Within DFT-HSE06, the (Sb$_\text{Si}$ + V$_\text{Si}$) complex in diamond cubic Si (charge -2, spin 1/2, about D3d symmetry, nucleus: Si with 4 Si at 2.34 to 2.37 Å, 2.34 Å from the atom with the most spin, mean of 12 alike) (remark: probably depends on the cell's size; sensitive to the k-mesh; the isotropic part lacks core polarization) is found to have an isotropic ²⁹Si hyperfine coupling a of 4.56 MHz and an axial ²⁹Si hyperfine coupling b (A∥ = a + 2b) of 0.30 MHz. The (B$_\text{Si}$ + P$_\text{Si}$) complex in beta-Si$_3$N$_4$ (charge +1, spin 1/2, about C1 symmetry, nucleus: Si with 4 N at 1.71 to 1.82 Å, 1.82 Å from the atom with the most spin) was studied in PBEsol on HSE06 geometries (remark: the isotropic part lacks core polarization), where its isotropic ²⁹Si hyperfine coupling a equals 17.6 MHz and its axial ²⁹Si hyperfine coupling b (A∥ = a + 2b) equals 0.24 MHz. Within DD-PBE0 on HSE06 geometries, Ir$_\text{Si}$ in alpha-quartz SiO$_2$ [P3$_2$21] (charge +2, spin 1/2, about C2 symmetry, nucleus: Si with 4 O at 1.58 to 1.74 Å, 3.2 Å from the atom with the most spin, mean of 2 alike) (remark: the isotropic part lacks core polarization) is found to have an isotropic ²⁹Si hyperfine coupling a of -1.99 MHz and an axial ²⁹Si hyperfine coupling b (A∥ = a + 2b) of -0.87 MHz. Within DD-PBE0 on HSE06 geometries, the (Ti$_\text{Si}$ + V$_\text{Si}$) complex in 4H-SiC [P6$_3$mc] (4H polytype, charge -2, spin 1, on the hexagonal site of Si and the quasi-cubic site of Si, about Cs symmetry, nucleus: Si with 4 C at 1.83 to 1.91 Å, 1.83 Å from the atom with the most spin, mean of 2 alike, the highest in isotropic coupling's size of 3 such) (remark: the isotropic part lacks core polarization) is found to have an isotropic ²⁹Si hyperfine coupling a of 11.8 MHz and an axial ²⁹Si hyperfine coupling b (A∥ = a + 2b) of 0.09 MHz.